Calculated properties

r2SCAN gives Ti4CuO2 in R-3m an average volume per atom of 12.2 A^3/atom.

r2SCAN gives L10 NiPt in P4/mmm, No. 123 a mass density of 16.06 g/cc, an E_hull (compound itself excluded from the hull) of -14 meV atom⁻¹, a cohesive energy per atom of 5.27 eV per atom and a total density of states (TDOS) at EF of 1.00 per eV per atom.

the Boltzmann equation for a metal (on r2SCAN's electron-phonon coupling, with PBEsol's spin-orbit correction) predicts that Ba2Pt3 in P-3m1 (spin-orbit: if heavy) has a phonon contribution to the electrical resistivity at room temperature of 32.54 micro-ohm cm, a r2SCAN electron-phonon resistivity at room temperature in the lowest-resistivity direction, including any SOC correction of 26.17 micro-ohm cm, a r2SCAN electrical resistivity anisotropy ratio (max/min, including any SOC correction) of 2.42, a conduction-electron mean free path at room temperature calculated with r2SCAN plus any correction for spin-orbit interaction of 10.2 nm, a Drude relaxation time at room temperature (r2SCAN, with any spin-orbit correction) of 16.2 fs and a 300 K resistivity of 8-nm-wide square nanowires from r2SCAN, corrected for spin-orbit interaction where applicable of 48.2 micro-ohm cm.

r2SCAN+rVV10 predicts that Gd2SnSe5 in Pbam (remark: the magnetic order is undecided) has a net spin moment of 0.00 μ_B/atom.

r2SCAN+rVV10 predicts that half-Heusler TiPdSn has a calculated VBM–CBM gap of 0.55 eV.

r2SCAN gives Pd4Cu3Al2 in P-3m1 a bulk modulus K of 172 GPa.

G0W0 with spin-orbit coupling predicts that tetragonal ordered AlSb₀.₇₅As₀.₂₅ in I-42m, No. 121 has a calculated VBM–CBM gap of 1.70 eV.

r2SCAN gives CuSn2As3 in Cc a shear modulus of 33 GPa and an E of 83 GPa.

r2SCAN predicts that the (10-12) trigonal K₃I₂Br surface in P-3m1, No. 164 has a surface energy σ of 0.11 J m⁻².

Boltzmann equation in r2SCAN predicts that cubic ordered Ga₀.₇₅Al₀.₂₅Sb in P-43m, No. 215 has a coherence fraction κC/(κP + κC) at room temperature from r2SCAN BTE calculations of 0.38 %, a max/min LTC anisotropy at room temperature (DFT-r2SCAN + BTE) of 1.00, a lowest principal lattice thermal conductivity at room temperature from the phonon Boltzmann equation with r2SCAN force constants of 40.69 W/mK, a mean relative phonon linewidth at room temperature (BTE, r2SCAN) of 0.47 % and an average lattice thermal conductivity at room temperature (r2SCAN) of 40.69 W/mK.

r2SCAN predicts that the (10-17) surface of KYTe2 in R-3m has a surface energy σ of 0.35 J m⁻².

r2SCAN+rVV10 predicts that trigonal lithium magnesium aluminum fluoride LiMgAlF₆ in P321, No. 150 has a calculated VBM–CBM gap of 8.99 eV.